DFT results

Q: What does PET-OMat-S (machine-learned potential) give for RhNiSi3Ge (No. 11)?
A: The formation energy is -0.36 eV/atom.

Q: What does DFT-LDA give for Sn3Ge7 (No. 119) (remark: doubtful: it includes the strain energy of another functional's geometry)?
A: The formation energy is 0.06 eV/atom.

Task: estimate the r2SCAN meta-GGA result for ZnSn4Se5 (No. 166).
Answer: formation energy -0.41 eV/atom

Q: What does r2SCAN meta-GGA give for Na3Cu3P2S8 (No. 1)?
A: The formation energy is -0.70 eV/atom.

Task: estimate the PET-OMat-S (machine-learned potential) result for LaPt5As (P4/mmm).
Answer: formation energy -0.59 eV/atom

Q: What does PET-MAD-S 1.6 (machine-learned potential) give for Zr5SSe8Te (No. 156) (remark: doubtful: it includes the strain energy of another functional's geometry)?
A: The formation energy is -1.55 eV/atom.

Task: estimate the HSE06 hybrid DFT result for HfZrW2Si2 (No. 38).
Answer: formation energy -0.11 eV/atom

Task: estimate the DFT (PBEsol) result for In3P2As (No. 115) (P-4m2 ordering, 22% unlike pairs).
Answer: formation energy -0.21 eV/atom

Q: What does SOGGA give for IrPt2Ge4 (C2/m) (remark: doubtful: it includes the strain energy of another functional's geometry)?
A: The formation energy is -0.41 eV/atom.

Task: estimate the PET-MAD-S 1.6+D3(BJ) (machine-learned potential) result for InGa2Al3Sb6 (No. 146).
Answer: formation energy -0.20 eV/atom

Q: What does MS-PBEl give for Ta3Al4 (No. 71)?
A: The formation energy is -0.16 eV/atom.

Task: estimate the DFT (PBEsol) result for Bi3RuAl2O9 (No. 164).
Answer: formation energy -1.65 eV/atom

Q: What does WC give for Ag2HfSSe2 (C2/m)?
A: The formation energy is -0.69 eV/atom.

Q: What does rMS-RPBEl give for AgLuS2 (No. 166) (remark: doubtful: it includes the strain energy of another functional's geometry)?
A: The formation energy is -1.17 eV/atom.

Q: What does PET-OMat-S (machine-learned potential) give for In9SnBi2 (No. 123)?
A: The formation energy is 0.00 eV/atom.

Task: estimate the r2SCAN+D3(BJ) result for Al2GaSe3 (C2/m).
Answer: formation energy -0.76 eV/atom

Q: What does MACE-MPA-0 (machine-learned potential) give for BaIrPtS6 (P312)?
A: The formation energy is -0.51 eV/atom.

Task: estimate the DFT (PBEsol) result for Ti5Fe4Au (No. 123).
Answer: formation energy -0.45 eV/atom

Task: estimate the r2SCAN meta-GGA result for BaCa5O6 (No. 12).
Answer: formation energy -3.10 eV/atom

Task: estimate the r2SCAN+SOC result for chalcopyrite ZnSnSb2 (remark: doubtful: it includes the strain energy of another functional's geometry).
Answer: formation energy -0.11 eV/atom

Q: What does AM05 give for GeCSi6 (No. 35) (remark: doubtful: it includes the strain energy of another functional's geometry)?
A: The formation energy is 0.29 eV/atom.

Task: estimate the DFT (PBEsol) result for HfPt7 (Fm-3m).
Answer: formation energy -0.53 eV/atom

Q: What does DFT-LDA give for Ba2IrPtO6 (No. 164) (remark: doubtful: it includes the strain energy of another functional's geometry)?
A: The formation energy is -1.94 eV/atom.

Q: What does r2SCAN meta-GGA give for As2Te3 (No. 167)?
A: The formation energy is 0.14 eV/atom.
Experiment gives As2Te3 (C2/m) a formation enthalpy of -0.0781 eV/atom (298 K).

Task: estimate the r2SCAN meta-GGA result for Al2SiO5 (Pnnm).
Answer: formation energy -3.26 eV/atom
In the lab, Al2SiO5 (Pnnm) shows a formation enthalpy of -2590.3 kJ/mol (andalusite, 298 K).

Task: estimate the r2SCAN meta-GGA result for In4Ga3N2As5 (R3m).
Answer: formation energy -0.14 eV/atom

Q: What does r2SCAN meta-GGA give for VNi2Si3 (Fmmm)?
A: The formation energy is -0.30 eV/atom.

Q: What does MACE-MPA-0 (machine-learned potential) give for delafossite AgInO2?
A: The formation energy is -1.18 eV/atom.

Task: estimate the DFT (PBEsol) result for AgNaIn2Te4 (No. 82).
Answer: formation energy -0.35 eV/atom

Q: What does GAM give for Mg2PAs3 (Cmc21)?
A: The formation energy is 0.07 eV/atom.

Task: estimate the MS1 result for Hf5SnSi2 (I4/mcm) (remark: doubtful: it includes the strain energy of another functional's geometry).
Answer: formation energy -0.60 eV/atom

Task: estimate the LAK result for MgHfRh4Zn2 (P4/mmm) (remark: doubtful: it includes the strain energy of another functional's geometry).
Answer: formation energy -0.71 eV/atom